Calculated properties

Compound, Space group, System, Functional, Remark, Result
GaN, -, "complex formed by Be incorporated on the Ga sublattice and Zn incorporated on the Ga sublattice, μ_tot(q = -1) = 1 μB, μ_tot(q = -2) = 0 μB", HSE06 + one-dimensional multiphonon theory, "the pair isn't bound at some charges; such values missed their lab check badly, and real capture can be far faster", "direct NMP electron capture cross section, 300 K, charge state -1 7e-23 cm²; direct NMP electron capture cross section, 150 K, charge state -1 1.3e-24 cm²; direct NMP electron capture cross section, 450 K, charge state -1 1.3e-21 cm²; electron trapping coefficient at 300 K via direct multiphonon emission, trap charge state -1 prior to capture 1.8e-15 cm³/s; activation energy of the electron capture cross-section near 300 K, charge state -1 0.18 eV"
HfO2, No. 29, "N incorporated on the O sublattice, O site type: 3 × Hf at mean 2.10 Å, spin polarization 0 μB at q = +1 and 1 μB at q = 0", HSE06 + one-dimensional multiphonon theory, "a lower electronic state was found; the carrier changes its orbital on the way; one vibration describes it poorly; such values missed their lab check badly, and real capture can be far faster", "direct non-radiative multiphonon capture cross-section for holes at 300 K, defect initially in charge state 0 1.3e-15 cm²; direct non-radiative multiphonon capture cross-section for holes at 150 K, defect initially in charge state 0 1.4e-15 cm²; direct non-radiative multiphonon capture cross-section for holes at 450 K, defect initially in charge state 0 1.4e-15 cm²; nonradiative hole capture coefficient at 300 K, direct multiphonon emission, for a centre initially in charge state 0 8.1e-09 cm³/s; thermal activation energy of σp near 300 K, hole capture by the defect in charge state 0 0.00 eV"
α-Al2O3, R-3c, "In on Al's site, net spin 0 μB at charge 0 and 1 μB at charge -1", DD-r²SCAN + one-dimensional multiphonon theory with HSE06 coupling, "one charge is never the lowest (negative U); from an extrapolated curve; near or past the s-wave limit, so it only shows fast capture; such values missed their lab check badly, and real capture can be far faster", "direct NMP electron capture cross section, 300 K, charge state 0 2.7e-13 cm²"
ordered Hf0.5Zr0.5O2, No. 7, "interstitial N atom, μ_tot(q = -1) = 0 μB, μ_tot(q = -2) = 1 μB", HISS + one-dimensional multiphonon theory with HSE06 coupling, "one charge is never the lowest (negative U); the host also self-traps holes; other routes probably dominate; such values missed their lab check badly, and real capture can be far faster", "direct non-radiative multiphonon capture cross-section for holes at 300 K, defect initially in charge state -2 1.2e-21 cm²"
zircon-type HfSiO4, -, "Bi incorporated on the Hf sublattice, μ_tot(q = +1) = 0 μB, μ_tot(q = 0) = 1 μB", DD-r²SCAN + one-dimensional multiphonon theory with HSE06 coupling, "other routes probably dominate; depends on where the coupling is taken; such values missed their lab check badly, and real capture can be far faster", "direct non-radiative multiphonon capture cross-section for holes at 300 K, defect initially in charge state 0 1.2e-22 cm²"
beta-Si3N4, P63/m, "B on Si's site next to C on Si's site, net spin 2 μB at charge +1 and 1 μB at charge 0, in a metastable form at charge 0", r²SCAN + one-dimensional multiphonon theory with HSE06 coupling, "such values missed their lab check badly, and real capture can be far faster", "direct non-radiative multiphonon capture cross-section for holes at 300 K, defect initially in charge state 0 1.6e-15 cm²"
4H-SiC, P63mc, "interstitial Ru, net spin 1 μB at charge +1 and 0 μB at charge 0, in a metastable form at charge +1", r²SCAN + one-dimensional multiphonon theory with HSE06 coupling, "one charge is never the lowest (negative U); other routes probably dominate; such values missed their lab check badly, and real capture can be far faster", "direct NMP electron capture cross section, 300 K, charge state +1 1.4e-18 cm²"
ZnO, -, "complex formed by Si incorporated on the Zn sublattice and an O vacancy, μ_tot(q = +3) = 1 μB, μ_tot(q = +2) = 0 μB", HSE06 + one-dimensional multiphonon theory, "one charge is never the lowest (negative U); the pair isn't bound at some charges; from an extrapolated curve; near or past the s-wave limit, so it only shows fast capture; such values missed their lab check badly, and real capture can be far faster", "direct NMP electron capture cross section, 300 K, charge state +3 3.1e-12 cm²; direct NMP electron capture cross section, 150 K, charge state +3 3e-12 cm²; direct NMP electron capture cross section, 450 K, charge state +3 3.2e-12 cm²; electron trapping coefficient at 300 K via direct multiphonon emission, trap charge state +3 prior to capture 7.3e-05 cm³/s; activation energy of the electron capture cross-section near 300 K, charge state +3 0.00 eV"